Calculated properties

According to r2SCAN meta-GGA, O_i in a-In-Ga-Zn-O (In:Ga:Zn = 1:3:2) (q = -1, bond distances in Å: O-Ga 1.88, O-Ga 1.96, O-Zn 2.09) (remark: a learned potential made the glass) has a Bader charge on that O atom of -1.08 e.
At the r2SCAN meta-GGA level, O_i in a-In-Ga-Zn-O (In:Ga:Zn = 1:1:4) (q = -1, bond distances in Å: O-Zn 1.96, O-Zn 2.08, O-In 2.15) (remark: a learned potential made the glass) shows a Bader charge on that O atom of -0.98 e.
According to r2SCAN meta-GGA, interstitial O in amorphous Ga2O3 (charge -1, with O bonded to Ga at 1.99 Å, Ga at 2.02 Å, Ga at 2.16 Å) (remark: a learned potential made the glass) has a Bader charge on that O atom of -0.93 e.
At the r2SCAN meta-GGA level, oxygen interstitial (O_i) in amorphous In-Ga oxide with In:Ga = 1:2 (q = -1, bond distances in Å: O-Ga 1.91, O-Ga 1.95, O-In 2.08) (remark: a learned potential made the glass) shows a Bader charge on that O atom of -1.28 e.
At the r2SCAN meta-GGA level, O_i in amorphous InGaZnO4 with a low mass density of 4.75 g/cm³ (q = -1, bond distances in Å: O-Ga 1.98, O-Ga 2.00, O-Zn 2.06) (remark: a learned potential made the glass; a lower form of another sort isn't counted) shows a Bader charge on that O atom of -1.06 e.
According to r2SCAN meta-GGA, oxygen interstitial (O_i) in amorphous In-Ga oxide with In:Ga = 2:1 (charge -1, with O bonded to Ga at 1.99 Å, In at 2.15 Å, In at 2.22 Å, In at 2.30 Å) (remark: a learned potential made the glass) has a Bader charge on that O atom of -1.10 e.
At the r2SCAN meta-GGA level, oxygen interstitial (O_i) in amorphous In-Ga oxide with In:Ga = 1:1 (q = -1, bond distances in Å: O-Ga 2.04, O-Ga 2.06, O-In 2.31) (remark: a learned potential made the glass) shows a Bader charge on that O atom of -0.82 e.
According to r2SCAN meta-GGA, O_i in a-In-Ga-Zn-O (In:Ga:Zn = 3:1:1) (charge -1, with O bonded to In at 2.11 Å, In at 2.26 Å, In at 2.51 Å, In at 2.63 Å) (remark: a learned potential made the glass) has a Bader charge on that O atom of -0.95 e.
At the r2SCAN meta-GGA level, interstitial O in amorphous In2O3 (charge -1, with O bonded to In at 2.13 Å, In at 2.22 Å, In at 2.24 Å, In at 2.57 Å) (remark: a learned potential made the glass) shows a Bader charge on that O atom of -1.00 e.